First-principles data

formula & space group & case & functional & remark & result \\
\hline
the aqueous cleavage of the Si-Si bond of SiH(SiH3)2-SiH3 (a cluster model of silicon) by HF & - & 6 further explicit waters, etchant at 1 mol/L, direct path with no adduct & ωB97M-V/C-PCM//B3LYP-D4 & this method missed its lab check & maximum Gibbs energy rise from the reactants or any minimum to a later transition state at 25 °C 128.0 kJ/mol; log10(k_Eyring/s⁻¹) per bond at 25 °C with 1 mol/L etchant -9.6 \\
a-In–Ga–Zn–O with cation ratio In:Ga:Zn = 2:1:1 & - & Zn atom (bonded to 4 O; 3.54 Å from the defect) at an O vacancy (charge 0; the missing O was bonded to 3 In and 1 Zn; nearest metals Zn at 1.5 Å, In at 2.1 Å, In at 2.1 Å, In at 2.6 Å and In at 3.5 Å) & HSE06 on r²SCAN geometries & such values missed their lab check; a learned potential made the glass; it may ionize in a larger cell; the sign means little, as η is near 1 & nuclear quadrupole coupling constant C_Q of ⁶⁷Zn -15.5 MHz \\
AlN & - & Y–Ti complex (Y(Al)–Ti(Al)), in its lowest form at each charge & DD-r²SCAN & not checked against measurements & (0/+) level relative to the valence band maximum 3.96 eV; pressure coefficient of ε(+1/0) − EV 12 meV/GPa; pressure coefficient of EC − ε(+1/0) 32 meV/GPa \\
the aqueous cleavage of the Ge-O bond of GeH(SiH3)2-OH (a cluster model of SiGe) by HF2⁻ & - & 3 further explicit waters, etchant at 1 mol/L, associative path & LC-ωPBE-D3(BJ)/SMD//B3LYP-D4 & this method missed its lab check; the change with temperature is unreliable & log10(k_Eyring/s⁻¹) per bond at 80 °C with 1 mol/L etchant 4.7 \\
HfC & Fm-3m, No. 225 & diffusion of interstitial Cr & r²SCAN & - & q_Bader(Cr) at the transition state 0.75 e; transition-state chromium magnetic moment 0 μ_B; relaxation volume ΔV_rel at the transition state 19.5 Å³; shortest Cr-C interatomic distance at the saddle point 1.83 angstrom; shortest Cr-Hf interatomic distance at the saddle point 2.10 angstrom \\
interstitial H in non-crystalline In-Ti oxide of metal ratio In:Ti = 5:1 & - & charge +1, as a hydroxyl whose O is bonded to In at 2.15 Å, In at 2.23 Å, In at 2.32 Å, with the next O 1.82 Å from H & r²SCAN & a learned potential made the glass; this method's wavenumbers just missed their lab check & harmonic vibrational frequency of the O-H stretch 3184 cm-1; O–H distance 0.994 angstrom; H Bader charge 0.61 e \\
Al(C2H5)3_ad on the mixed Al–Rh termination of RhAl(110) already covered by Rh adatoms at an areal density of 15.8 nm⁻² & - & 1.01 nm² cell & rev-vdW-DF2 & this method missed its lab check on clean surfaces; an adsorbed state may be short-lived; it may split as it lands & energy of adsorption (negative = exothermic) -3.09 eV; shift in adsorption energy vs. the clean surface (positive if weaker) -1.35 eV \\
ZnO & - & vacancy–Cu complex (V(O)–Cu(Zn)), net spin 1 μB at charge 0 and 0 μB at charge -1 & HISS & one charge is never the lowest (negative U); the carrier changes its orbital on the way; from an extrapolated curve; such barriers missed their lab check, and real ones can be far lower & classical hole capture barrier at charge -1 from the configuration coordinate diagram 0.46 eV \\
bare CoSi2(111) slab whose topmost trilayer is Si–Co–Si & - & intact adsorbed MoOCl4, coverage 0.91 per nm² & r²SCAN on r²SCAN+rVV10 geometries & partly dissociated, with a bond stretched by over 18%; at best metastable, as a reacted form is lower & WF after adsorption 5.59 eV \\
ordered Mg0.75Cd0.25Te & P-43m, No. 215 & Cr interstitial defect (Cr(i)), an ordered alloy & r²SCAN+rVV10 with HSE06 band edges & a lower state may be missing & zero-phonon line energy E_ZPL for capture of an electron by the defect with charge +2 2.35 eV; lattice relaxation energy for electron capture by the +2 charge state 0.28 eV; ⟨ħω⟩ (e⁻ capture, initial q = +2) 21 meV; S (Huang–Rhys, lower bound) for e⁻ capture at q = +2 13.4; classical barrier height Eb for radiationless electron capture at defect charge +2 3.84 eV; emission linewidth at room temperature for electron capture by the +2 charge state 0.29 eV \\
180° DW on (31-40) in wurtzite-type CuBr & - & an IDB* with a kink every 3½ cells, whose step moves those kinks & r²SCAN+rVV10 & not checked against measurements; the cell's two walls may interact; the functionals may have ended in unlike forms of the wall & wall energy -14.7 mJ/m² \\
m-ZrO2 & - & Li atom occupying a Zr lattice site (Li(Zr)), charge -1, C1 symmetry, atom: the defect's Li, with 5 O as neighbours & r²SCAN & - & largest eigenvalue of the on-site force-constant matrix (all other atoms held fixed) 4.19 eV/Å²; on-site IFC (intermediate axis, other atoms fixed) 2.66 eV/Å²; on-site IFC (softest axis, other atoms fixed) 1.56 eV/Å² \\
ligand redistribution Sn(CH3)Cl(g) + Al(CH3)3(g) → Sn(CH3)2(g) + Al(CH3)2Cl(g) & - & - & collision-limit rate theory on PBE0-D3(BJ)//ωB97X-D3(BJ) & not checked against measurements; no saddle was found, and the real rate may be far lower & decadic logarithm of an upper limit on the reaction rate constant in cm³ per molecule per second at 100 °C in the high-pressure limit -9.5; decadic logarithm of an upper limit on the reaction rate constant in cm³ per molecule per second at 200 °C in the high-pressure limit -9.5; decadic logarithm of an upper limit on the reaction rate constant in cm³ per molecule per second at 300 °C in the high-pressure limit -9.5; decadic logarithm of an upper limit on the reaction rate constant in cm³ per molecule per second at 400 °C in the high-pressure limit -9.5 \\
reaction SiH3N(CH3)2* → N(CH3)2* + SiH3* on Si-terminated NbSi2(10-12) whose surface already holds 3.9 CH3O per nm² & - & 1.53 nm² cell & harmonic transition-state theory on RPBE//rev-vdW-DF2 & only an estimate, as no saddle converged; may be too fast, as any rise to the separated fragments isn't counted; further bonds break past the saddle & log10 of the unblocked reaction probability per gas-surface encounter at 300 °C (no blocking by the layer) -9.0 \\
low quartz (SiO2) & - & Zr–As complex (Zr(Si)–As(Si)), net spin 0 μB at charge +1 and 1 μB at charge 0 & HSE & one charge is never the lowest (negative U); such energies were too low in their lab check & vertical emission energy for recombination of a conduction band electron with the defect in charge state +1 0.88 eV; vertical excitation energy from the defect level to the CBM, initial charge state 0 6.51 eV; vertical photoluminescence energy for hole capture at charge 0 1.31 eV; vertical hole photoionization energy of the defect in charge state +1 6.94 eV \\
monoclinic HfO2 & P21/c, No. 14 & vacancy–S complex (V(O)–S(O)), on the O site with 3 Hf neighbours at a mean 2.08 Å and the O site with 3 Hf neighbours at a mean 2.08 Å, net spin 1 μB at charge -1 and 0 μB at charge -2 & DD-r²SCAN + one-dimensional multiphonon theory with HSE06 coupling & it has rearranged away from the named sites; one charge is never the lowest (negative U); such values missed their lab check badly, and real capture can be far faster & direct multiphonon electron capture cross-section at room temperature, charge state -1 1.6e-17 cm² \\
an extra C atom in amorphous Ta50N32O18 & - & in one cell, at the highest saddle of the easiest endless path, with nearby atoms Ta 2.02, Ta 2.03, Ta 2.16, Ta 2.20 Å away, without zero-point energy & r²SCAN & not checked against measurements; a cell of the glass isn't fully settled; the settled glass's own saddles weren't calculated, which makes the barrier unsure; for H in metallic glasses such barriers are mostly above the measured ones; a learned potential made the glass & permeation activation energy per atom relative to diamond 1.92 eV \\
GaAs & - & Sn–N complex (Sn(Ga)–N(As)), charge 0, spin 1/2, about C3v symmetry, nucleus: Ga with 4 As at 2.45 to 2.47 Å, 5.95 Å from the atom with the most spin, mean of 3 alike & PBEsol on HSE06 geometries & a mean over unlike nuclei or directions; the isotropic part lacks core polarization & A_iso(⁶⁹Ga) 47.3 MHz; anisotropic part (A∥ − a_iso)/2 of the ⁶⁹Ga hyperfine interaction 1.04 MHz \\
a shorted capacitor of tetragonal (P4mm) PbZr0.5Ti0.5O3 (001) between Rh(001) electrodes & - & 16 cation planes thick, ending in (Zr,Ti)O2 below and PbO above, ordered alloy, fcc Rh strained to fit the film, single domain & RPBE on r²SCAN+rVV10 geometries & not checked against measurements; the electrode is strained by up to 6.0%; an interface reacted & Δ[(φn,top + φn,bottom)/2] between polarization states (up − down) 0.34 eV; energy per unit area for upward polarization relative to downward -1.01 J m-2 \\
bare diamond(100) with symmetric dimers (2×1) & - & etch step F2(g) → 2 F (each on 1 C) (F2 breaking its F-F bond), 1.01 nm² cell & RPBE//r²SCAN+rVV10 & not checked against measurements; its electronic state is in doubt; r2SCAN+rVV10's magnetism here may be an artefact & E(product) − E(separated reactants) -6.24 eV \\
amorphous InGaZnO4 (a-InGaZnO4) & - & In atom (bonded to 6 O; 3.92 Å from the defect) at an O vacancy (charge +2; the missing O was bonded to 1 In, 1 Ga and 2 Zn; nearest metals Zn at 1.9 Å, Ga at 2.0 Å, Zn at 2.4 Å, In at 2.5 Å and Ga at 3.2 Å) & r²SCAN & not checked against measurements; a learned potential made the glass; without the cell's charged background, about 0.2 eV higher per unit of positive charge; with the core hole its sign may differ & initial-state indium 1s core-electron binding energy minus its mean value in the film without defects 0.40 eV; In 1s binding energy shift in the initial-state approximation, relative to the same atom without the defect 0.21 eV \\
AlIr & Pm-3m, No. 221 & bromine trapped by the iridium vacancy, Br next to 8 Al and 5 Ir & r²SCAN & the real crystal is probably full of vacancies, unlike this ideal one & minimum Br-Al distance 2.51 angstrom; minimum Br-Ir distance 2.71 angstrom; off-center displacement of Br from the vacancy at the nearest ideal Ir site 0.37 angstrom \\
2H-MoS2 & P63/mmc, No. 194 & W–O complex (W(Mo)–O(S)), 2H polytype, at the measured lattice, charge 0, atom: W with 1 O at 2.05 Å and 5 S at 2.39 to 2.41 Å, part of the defect & r²SCAN ΔSCF & such values missed their lab check, which had only other elements & ΔEB(W 4f) relative to W_Mo (q = 0) 0.26 eV; initial-state contribution to the W 4f core-level shift relative to substitutional W on the Mo site in charge state 0 0.26 eV; W 4f XPS shift due to final-state effects (referenced to tungsten substituting for molybdenum in the 0 charge state) 0.00 eV \\
the reaction Mo(HBr)(NH2)Br* → Mo(NH2)Br* + HBr* on Mo/N-terminated β-Mo2N(001) & - & - & harmonic transition-state theory on r²SCAN+rVV10//rev-vdW-DF2 & the same calculation in rev-vdW-DF2 missed its lab check on barriers & 200 °C forward rate constant, log10(k/s⁻¹) 11.1; 300 °C forward rate constant, log10(k/s⁻¹) 11.4; 400 °C forward rate constant, log10(k/s⁻¹) 11.6 \\